DFT results

We ran PBEsol on orthorhombic vanadium molybdenum oxide V2MoO8 [Cmm2] and found that its electron effective mass is 0.93 m₀.